{"formula": "bare TiN (100) substrate", "case": "C atom (in C9H24HfN3; bonded to 3 H and N; one of 3 alike) of the adsorbed product of the step Hf(NEtMe)4 → Hf(NEtMe)3* + NEtMe*, surface coverage 0.86 nm⁻²", "xc": "r²SCAN ΔSCF on r²SCAN+rVV10 geometries", "remark": "not checked against measurements; the product may have lower forms", "initial-state part of the C 1s shift (relative to C bonded to 3 H and N in gaseous Hf(NEtMe)4, after adding the adsorbate-free surface's work function) [eV]": 0.63}
{"formula": "neutral Y atom interacting with a neutral Ir atom in vacuum", "case": "interaction energy as a fraction of the bare internuclear repulsion, lowest state identified", "xc": "scalar-relativistic r²SCAN", "remark": "not checked against measurements", "screening function Φ(R = 0.35 Å)": 0.0820, "screening function Φ(R = 0.4 Å)": 0.0645, "screening function Φ(R = 0.45 Å)": 0.0509, "screening function Φ(R = 0.5 Å)": 0.0400, "screening function Φ(R = 0.6 Å)": 0.0256, "screening function Φ(R = 0.7 Å)": 0.0172}
{"formula": "gas-phase dissociative ionization e⁻ + SiH3(CH2SiMe3) → SiH3 + CH2SiMe3⁺ (rearranged) + 2 e⁻", "xc": "B2GP-PLYP-D3(BJ)//ωB97X-D3(BJ)", "remark": "not checked against measurements", "thermochemical threshold at 0 K [eV]": 10.16}
{"formula": "decomposition of chemisorbed HI into hydrogen and iodine adatoms on Mo(110) pre-covered with 6.2 iodine atoms per nm²", "case": "A = 1.12 nm²", "xc": "rev-vdW-DF2", "remark": "this method missed its lab check on clean surfaces' barriers; the clean surface's value is doubtful", "ΔEa,app (covered − clean), with gas-phase reference states [eV]": 0.70}
{"formula": "bcc W(110) under a thin melt-quenched SiO2 layer deposited with about 4 extra O atoms per nm²", "case": "layer of 44 atoms per nm², mean of 2 samples, 114 Å² surface cell", "xc": "r2SCAN", "remark": "a learned potential made the layer", "average W–O bond length between deposited atoms and the substrate [Å]": 2.12}
{"formula": "the gas-phase ligand exchange Pt(CH3)2(cod) + BH3 → PtH(CH3)(cod) + BH2CH3", "case": "cod: 1,5-cyclooctadiene", "xc": "PW6B95-D3(BJ)//ωB97X-D3(BJ)", "remark": "not checked against measurements", "298 K reaction enthalpy [kJ/mol]": -52.7}
{"formula": "CsCl-type LuCd", "xc": "PBEsol", "lattice parameter a [Å]": 3.608, "lab value": "a = 3.64 Å (CsCl type, 298 K)"}
{"formula": "hafnon (hafnium(IV) silicate)", "case": "V_Hf center, charge -1, spin 1/2, about C1 symmetry, nucleus: Hf with 8 O at 2.09 to 2.28 Å, 4.23 Å from the atom with the most spin", "xc": "HSE06", "remark": "this charge is never the stable one", "atomic spin population (Voronoi partitioning) [electrons]": 0.000}
{"formula": "Rh(CH2CHCH2)(CH2CHCH)* on Al/Rh-terminated RhAl(110)", "xc": "rev-vdW-DF2", "remark": "this method missed its lab check", "formation energy relative to Rh(s), CH4(g) and H2(g) [eV]": 5.04}
{"formula": "amorphous HfO2 with 6.7 OH/nm²", "case": "reaction Ru(dmpd)2 → Ru(dmpd)* + dmpd* (Ru(dmpd)2 = bis(2,4-dimethylpentadienyl)ruthenium), cell footprint 1.19 nm², gas pressure set to 10 Pa", "xc": "transition-state theory on rev-vdW-DF2//r²SCAN+rVV10", "remark": "this method missed its lab check on sticking probabilities; a lower path may exist; crowded by its periodic images; one patch of a glass that a learned potential made; other bonds change too; the saddle may be that of another motion; with estimated vibrations", "log10 of the first-order rate constant for reaction of the adsorbed species, in s⁻¹, at 250 °C": -16.9}
{"formula": "cassiterite (tin(IV) oxide)", "case": "B_Sn center, q = -1, B displaced from the lattice site on relaxation, similar to a vacancy–interstitial complex", "xc": "r2SCAN", "distance r(B–O) to the 6th nearest O (counting atoms neighbouring B or its site before relaxation) [Å]": 2.98, "radial force constant for the 6th shortest B–O contact (counting O atoms neighbouring B or its unrelaxed site) [eV/Å²]": -0.7}
{"formula": "uncoated Cu2O(111) substrate", "case": "ordered monolayer of the thiol C10H5F17S (R-SH → RS* + H*, R = 1H,1H,2H,2H-perfluorodecyl, H* on a surface anion), 2-molecule cell, 2.15 molecules/nm²", "xc": "optB88-vdW on rev-vdW-DF2 geometries", "remark": "this kind of calculation missed its lab check; such changes were mostly too negative; a non-stoichiometric surface may be more stable; includes a rearrangement of the surface", "coating-induced vacuum level shift without band bending [eV]": -0.73}
{"formula": "TiSi2", "sg": "Cmcm", "case": "antisite disorder, long-range order parameter 0.50, where 1 is ordered and 0 random", "xc": "PBEsol", "remark": "the lattice partly rebuilt itself on relaxing; a cell changed shape, which a film might not allow", "g(EF), electronic density of states per atom at the Fermi level [states/(eV atom)]": 0.51, "E − E_perfect per atom [eV per atom]": 0.301}
{"formula": "boron nitride (BN)", "sg": "F-43m", "case": "(111)[1-10] shear loading, all other σij = 0", "xc": "RPBE", "shear component of the Cauchy stress at an imposed shear strain of 21% [GPa]": 59.2, "shear component of the Cauchy stress at an imposed shear strain of 24.5% [GPa]": 65.2, "shear component of the Cauchy stress at an imposed shear strain of 28% [GPa]": 69.6, "shear component of the Cauchy stress at an imposed shear strain of 29.8% [GPa]": 70.2}
{"formula": "amorphous MgSiO3", "case": "reaction Si-O + H2O → Si-OH + H-O of one molecule with one Si-O bond, at one 1.6 Å bond picked for a low transition state, with the attacked Si bonded to 4 O, and the leaving O to 1 Si and 3 Mg at angles of 116°, 118° and 139° to the bond, at the transition state", "xc": "r²SCAN+rVV10", "remark": "a learned potential made the glass; other bonds change too; the attacked bond doesn't fully break", "internuclear distance r between the attacked silicon and the leaving oxygen [Å]": 1.68, "d(Si–O) between the attacked atom and the O from the molecule [Å]": 2.25, "separation of the migrating hydrogen from the molecule-derived oxygen [Å]": 1.96, "O···H distance (leaving atom to transferred atom) [Å]": 0.99}
{"formula": "Ru(0001)-(2×2) with 0.25 ML of O in hcp sites", "case": "O atom (bonded to C, and to Ru of the surface; one of 2 alike) of intact adsorbed RuCpEt(CO)2, surface coverage 0.99 nm⁻²", "xc": "r²SCAN ΔSCF on r²SCAN+rVV10 geometries", "remark": "its lab check passed, but had no case like this; at best metastable, as a reacted form is lower", "O 1s BE (vs. EF, one-point calibration to experiment) [eV]": 531.13}
{"formula": "Al-substituted rutile TiO2 (16-f.u. supercell, 4 Al_Ti, 2 oxygen vacancies)", "case": "lowest arrangement found, stress-free, space group C2/m, the ideal rutile cell's axes a ≤ b, single domain at 0 K and fixed strain", "xc": "LDA", "remark": "the same calculation in r2SCAN+rVV10 missed its lab check; undoped rutile TiO2 comes out much too soft", "directionally averaged static relative permittivity εr": 29.9, "static relative permittivity along the a axis": 22.1, "static permittivity εb": 20.8, "static dielectric constant along c": 47.0}
{"formula": "the reaction Al(C2H5)3Cl* + TaCl4* → Al(C2H5)2Cl* + Ta(C2H5)Cl4* on Al-terminated Al3Ta(110)", "xc": "harmonic transition-state theory on r²SCAN+rVV10//rev-vdW-DF2", "remark": "the same calculation in rev-vdW-DF2 missed its lab check on barriers; the program warned about an electronic state; the surface itself rearranges", "log10 k_fwd (s⁻¹ per site, unit coverages) at 200 °C": -7.9, "log10 k_fwd (s⁻¹ per site, unit coverages) at 300 °C": -4.6, "log10 k_fwd (s⁻¹ per site, unit coverages) at 400 °C": -2.2}
{"formula": "polar orthorhombic (Pca21) HfO2 with uncompensated vacancies on 1.56% of the O sites", "case": "(001) film at 0% biaxial strain, Hf32O63 cell, single domain, axis 1 the long one and 3 along the polarization as counted from fluorite", "xc": "LDA", "remark": "not checked against measurements", "effective piezoelectric coefficient d33,f of a clamped film along the film normal [pm/V]": -4.16}
{"formula": "N2O* dissociation to N2* + O* at the (0001) surface of cobalt", "xc": "rev-vdW-DF2", "remark": "not checked against measurements", "reaction energy at infinite separation of the adsorbed species [eV]": -2.80}
{"formula": "2×1 reconstruction of the clean Si(001) surface", "case": "reaction Sb (adatom) + Si (top layer) → Sb (top layer) + Si (adatom) (an adatom's exchange into the top layer), surface supercell of 2.36 nm²", "xc": "rev-vdW-DF2//r²SCAN+rVV10", "remark": "not checked against measurements; a bare dimer is flat rather than buckled in some state; other bonds change too", "ΔE_rxn [eV]": 0.11}
{"formula": "IrCl(CO)2* dissociation to Ir(CO)2* + Cl* at the (111) surface of iridium", "xc": "RPBE//rev-vdW-DF2", "energy barrier for the surface reaction from the adsorbed initial state [eV]": 0.24}
{"formula": "Ge_In-H complex near the amorphous Al2O3/bixbyite In2O3(001) interface", "case": "distance to interface 1: 3.7 Å, bixbyite In2O3 side", "xc": "r2SCAN", "remark": "one site in one model; not checked against measurements", "binding energy (positive if bound) relative to interstitial H 7.3 Å into the bixbyite In2O3 (Fermi level at the VBM of bixbyite In2O3) [eV]": -0.36, "binding energy (positive if bound) relative to interstitial H 7.3 Å into the bixbyite In2O3 (Fermi level at mid-gap of bixbyite In2O3) [eV]": -0.36, "binding energy (positive if bound) relative to interstitial H 7.3 Å into the bixbyite In2O3 (Fermi level at the CBM of bixbyite In2O3) [eV]": -0.36}
{"formula": "N vacancy near the interface of Si3N4 on the polar faces of Al0.25Ga0.75N", "case": "depth 2.3 Å in a-Si3N4 from interface 2 with the N face (000-1) of Al0.25Ga0.75N, site with 3 Si neighbours", "xc": "HSE06", "remark": "one site in one model; one charge is only metastable; the defect moves or rebonds away from this site; not converged with the cell's size; this method missed its lab check; includes rebonding", "vertical transition level relative to the valence band maximum of Al0.25Ga0.75N, q = -2 → -1 [eV]": 2.53, "structural relaxation energy after vertical charging, q = -2 to q = -1 [eV]": 2.98, "total mass-weighted displacement, -1/-2 [amu^½ Å]": 10.2}
{"formula": "neutral Co atom interacting with a neutral Rh atom in vacuum", "case": "lowest-lying state found, measured from the free-atom dissociation limit", "xc": "scalar-relativistic Hartree-Fock", "remark": "not checked against measurements", "interatomic potential at 0.7 Å [eV]": 551.0, "interatomic potential at 0.8 Å [eV]": 313.8, "interatomic potential at 0.9 Å [eV]": 187.0, "interatomic potential at 1 Å [eV]": 115.0, "interatomic potential at 1.1 Å [eV]": 72.68, "interatomic potential at 1.2 Å [eV]": 47.30}
{"formula": "neutral Pd atom interacting with a neutral Tl atom in vacuum", "case": "lowest-lying state found, measured from the free-atom dissociation limit", "xc": "scalar-relativistic CCSD(T)", "remark": "not checked against measurements; lacks spin-orbit coupling, which matters here", "interatomic potential at 1.1 Å [eV]": 201.0, "interatomic potential at 1.2 Å [eV]": 131.3, "interatomic potential at 1.3 Å [eV]": 86.41, "interatomic potential at 1.4 Å [eV]": 56.27, "interatomic potential at 1.5 Å [eV]": 35.68, "interatomic potential at 1.6 Å [eV]": 22.15}
{"formula": "amorphous indium gallium zinc oxide with an atomic ratio of In:Ga:Zn = 5:1:6", "case": "Zn atom (neighbours O at 1.92, 1.94 and 1.99 Å; H at 1.79 Å; nearest metal Ga at 3.06 Å; 1.79 Å from the defect) at interstitial H (charge 0; as H on metal; nearest metals Zn at 1.7 Å, Zn at 1.8 Å, Ga at 2.9 Å, In at 3.0 Å and Zn at 3.1 Å)", "xc": "LAK on r²SCAN geometries", "remark": "a learned potential made the glass; the structure isn't a minimum in HSE06; this form is never the stable one in HSE06", "s-orbital spin population in the atom's PAW sphere [electrons]": -0.009, "p-projected spin density integrated over the atomic PAW sphere [electrons]": 0.007, "d-orbital spin population in the atom's PAW sphere [electrons]": 0.052}
{"formula": "gaseous AlHBr2", "case": "10 Pa in 100 Pa N2", "xc": "unimolecular rate theory on PBE0-D3(BJ)", "remark": "the same calculation in ωB97M-V missed its lab check on main-group rates", "base-10 logarithm of the total one-step unimolecular dissociation rate in s⁻¹ at 100 °C": -22.7, "base-10 logarithm of the total one-step unimolecular dissociation rate in s⁻¹ at 200 °C": -15.5, "base-10 logarithm of the total one-step unimolecular dissociation rate in s⁻¹ at 300 °C": -10.9, "base-10 logarithm of the total one-step unimolecular dissociation rate in s⁻¹ at 400 °C": -7.7, "temperature at which the total single-step unimolecular decomposition rate constant reaches 0.01 s⁻¹ [°C]": 715}
{"formula": "columbium carbide (NbC)", "sg": "Fm-3m", "case": "Ru diffusion by exchange with a vacancy, substitutional on the Nb site, paired with V_Nb", "xc": "RPBE on r²SCAN geometries", "remark": "not checked against measurements; the ideal crystal is unstable in this method; activation energies built on it missed their lab check", "3D migration barrier [eV]": 4.12, "energy of the highest solute–vacancy exchange transition state above the lowest-energy solute–vacancy pair [eV]": 2.72}
{"formula": "zinc-blende carborundum", "case": "Ti_Si center, dopant-favourable growth limit, (Δμ_Ti, Δμ_Si) = (-1.97, -0.59) eV with respect to the elements", "xc": "r²SCAN with HSE06 band edges", "remark": "the defect may not keep this charge in a larger cell; not checked against measurements", "formation energy at the VBM for charge state -1 [eV]": 5.37}
{"formula": "α-cristobalite SiO2(101) with 4.9 single silanols per nm²", "case": "etch step (*O)2SiF2 + NH3(g) → (*O)SiF2(NH2) + *OH (NH3 breaking the Si-O back bond; once the site has reacted with 1 HF), 1.63 nm² cell", "xc": "HSE06-D3(BJ)//r²SCAN+rVV10", "remark": "not checked against measurements", "energy of adsorption before reaction (negative = favourable) [eV]": -0.69, "product energy relative to the separated reactants [eV]": 0.27, "E(product) − E(separated reactants) at the best site found [eV]": 0.13}
{"formula": "low-density non-crystalline InGaZnO4 (mass density 5.24 g/cm³)", "case": "In atom (bonded to 6 O; 3.42 Å from the defect) at an O vacancy holding two H (charge +2; as one H on metal and a hydroxyl; the missing O was bonded to 2 Ga and 1 Zn; nearest metals Ga at 1.9 Å, Ga at 1.9 Å, Zn at 2.6 Å, In at 3.6 Å and Ga at 3.8 Å)", "xc": "r2SCAN", "remark": "such values missed their lab check, which had only other elements; a learned potential made the glass", "nuclear quadrupole interaction constant C_Q(¹¹⁵In) [MHz]": -344, "quadrupolar asymmetry parameter ηQ": 0.10}